[ωB97X-D3(BJ)] transition state of the gas-phase ligand exchange MoO2(acac)2 + Al(CH3)3 → MoO2(acac)(CH3) + Al(acac)(CH3)2, singlet path; acac: acetylacetonate: length of the Mo-O bond being cleaved = 1.96 Å, order of the breaking molybdenum-oxygen bond from Mayer analysis = 0.60, length of the Al-C bond being cleaved = 2.04 Å, order of the breaking aluminum-carbon bond from Mayer analysis = 0.78, length of the developing molybdenum–carbon bond = 2.69 Å, Mo–C Mayer bond order (forming bond) = 0.35